compound & theory & remark & result \\
\hline
monolayer Mg(OH)2 stacked on monolayer MoTe2 & r2SCAN+rVV10 with HSE06 band edges & - & band offset CBM(top layer) − CBM(bottom layer) 2.70 eV \\
F-43m VFeSb(110) on F-43m BeTe(110) & r2SCAN+rVV10 with HSE06 band edges & - & band offset VBM(film) − VBM(substrate) 0.767 eV; band offset CBM(film) − CBM(substrate) -0.172 eV \\
cubic C(100)/triclinic Mg2V2O7(010) stack & r2SCAN+rVV10 & - & W_sep 1.63 J/m²; shortest interfacial contact distance 1.37 Å; interface dipole 0.178 eV \\
Ta2C(0001) covered by Mg(0001) & r2SCAN+rVV10 & - & W_sep 2.76 J/m²; adhesion energy W_ad (capped at twice the metal's surface energy) 1.33 J/m²; wetting angle 0 deg; interfacial spacing d 2.44 Å \\
cubic TiN(100)/orthorhombic Zn2SnO4(001) [spinel (100)] interface & r2SCAN+rVV10 with HSE06 band edges & this method failed a lab check: a barrier's change between two metals on one substrate & Schottky barrier height for electrons -0.187 eV; Schottky barrier height for holes 3.00 eV \\
Y0.5Bi0.5ScO3/KTaO3 on KNbO3(001) & a dielectric-dependent hybrid + SOC & this method failed a lab check: barrier for electrons & band offset CBM(second layer) − CBM(first layer) -1.38 eV \\
cubic LiI(100)/tetragonal ZnIn2Te4(001) stack, coincidence cell 2 & r2SCAN+rVV10 & - & W_sep 0.474 J/m²; shortest interfacial contact distance 2.82 Å; interface dipole -0.674 eV \\
Pm-3m NdZn(111) on P-3m1 CaMg2As2(0001) & r2SCAN+rVV10 with HSE06 band edges & this method failed a lab check: a barrier's change between two metals on one substrate; 4f levels left out & Schottky barrier height for electrons 0.579 eV; Schottky barrier height for holes 1.26 eV \\